DFT results

The (110) face of orthorhombic Ba2Bi2Mg in Cmc21, #36 (4.8 Å film) was studied in DFT-LDA, where its theoretical band gap equals 1.08 eV.
The (10-10) face of hexagonal trimagnesium dinitride (Mg3N2) in P63/mmc, #194 (12.0 Å film) was studied in vdW-DF-cx (remark: doubtful: it includes the strain energy of another functional's geometry), where its surface energy γ equals 1.50 J m⁻².
Within r2SCANh, rhombohedral Li2O6PdTe in R3, #146 is found to have a theoretical widest band gap in the vicinity of the Fermi level of 3.349 eV and a theoretical ε(lowest unoccupied) − ε(highest occupied) of 3.349 eV.
The (11-20) face of trigonal MoN4Nb2Zr in P3m1, #156 (4.5 Å film) was studied in DFT (r2SCAN), where its avg. NN distance rNN equals 2.030 Å, its film thickness measured between the outermost atomic centers equals 3.037 Å and its shortest interatomic contact equals 1.973 Å.
Within DFT-LDA, Hg substituting for Zn in Ti5ZnGa2 in C2/m (1 in 4) (remark: doubtful: it includes the strain energy of another functional's geometry) is found to have a ΔE_sub of -0.08 eV.
Within hybrid DFT (HSE06), a (010) slab of GeNi2V (about 8 Å thick (on the ordered crystal's own axes), with Pt for the outermost Ni) is found to have a theoretical band gap of 0.00 eV.
A neutral B interstitial in Mn2Rh6B in Fm-3m (36-atom cell) was studied in HISS (remark: doubtful), where its net magnetic moment of the simulation cell (spin only) equals 37.41 Bohr magnetons.
A substitutional Zn impurity at the Cu site (site 1 of 3) in orthorhombic Cu5Pt3 in Cmmm, #65 (1 in 20) was studied in DFT (r2SCAN), where its cell length a equals 7.256 Å, its unit cell dimension b equals 7.565 Å, its cell length c equals 3.810 Å, its ⟨d⟩ from the doped site to its 12 NNs equals 2.644 Å and its change in cell volume per atom equals 0.356 %.
The (001) face of orthorhombic NbNiSi in Pnma, #62 (10.5 Å film) was studied in DFT (r2SCAN), where its surface energy γ equals 2.87 J m⁻².
Within PET-MAD-S 1.6 (machine-learned potential), the (110) face of cubic cadmium polonide (CdPo) in F-43m, #216 (9.5 Å film) is found to have a surface energy γ of 0.28 J m⁻².
Within mBEEF, a neutral Ga vacancy (site 3 of 4) in triclinic AlAs3Ga4P2 in P1, #1 (30-atom cell, from the pure elements) (remark: doubtful: it includes the strain energy of another functional's geometry) is found to have an E_f of 4.42 eV.
Within hybrid DFT (HSE06), the (110) face of tetragonal La5PtZn4 in P4/mmm, #123 (5.2 Å film) is found to have an electron work function of 2.72 eV.
Within hybrid DFT (HSE06), a substitutional Al impurity at the As site in cubic AsCu3S4 in P-43m, #215 (1 in 4) is found to have a D(E) averaged from about 0.4 eV below to about 0.4 eV above EF of 0.360 states/eV per atom.
Within PET-OMAD-S (machine-learned potential), wurtzite mercuric telluride in P63mc, #186 is found to have a bulk modulus B of 38 GPa. Experiment gives HgTe (zincblende, F-43m) a bulk modulus of 43 GPa.
Within DFT (r2SCAN), a (001) slab of ErGeTi (about 8 Å thick, with Gd for the outermost Er) is found to have an electron work function of 2.48 eV.
Within PET-OMat-S (machine-learned potential), orthorhombic Hf2SeZr in Cmcm, #63 is found to have a Debye temperature from elastic constants of 255.7 K.